Ca2MgSbN (P4/mmm) was studied in DFT (r2SCAN), where its optical reflectivity R at 450 nm equals 34 %, its optical reflectivity R at 550 nm equals 30 %, its optical reflectivity R at 633 nm equals 29 % and its optical reflectivity R at 650 nm equals 29 %.

intermetallic TiPd3 (P6_3/mmc) was studied in DFT (r2SCAN), where its optical reflectivity R at 450 nm equals 63 %, its optical reflectivity R at 550 nm equals 61 %, its optical reflectivity R at 633 nm equals 63 % and its optical reflectivity R at 650 nm equals 64 %.